r2SCAN meta-GGA gives a neutral N interstitial in Mg4InSb [R-3m] (24-atom cell) an average DOS within approximately ±0.4 eV of the Fermi level of 0.188 states/eV per atom.

PBE+D3(BJ) predicts that neutral antisite Se on the S sublattice (site 2 of 3) in Pt3TeS3Se2 [Cm] (27-atom cell) (remark: doubtful) has an average DOS within approximately ±0.4 eV of the Fermi level of 0.242 states/eV per atom.

DFT (PBEsol) gives Al-site Zn (next to 6 Al, 1 Cu and 4 Pt) in PtCuAl3 [P-3m1] (1 in 18) an average DOS within approximately ±0.4 eV of the Fermi level of 0.179 states/eV per atom.

DFT (PBE) gives SrRuO3 [Pnma] an average DOS within approximately ±0.4 eV of the Fermi level of 0.462 states/eV per atom and a spin polarisation of the electronic states near the Fermi level of -39.18 %.